DFT results

Q: What does r2SCAN+D3(BJ)-ATM give for K2YBiSe4 (space group P2/m)?
A: The mean electron effective mass is 0.36 electron masses.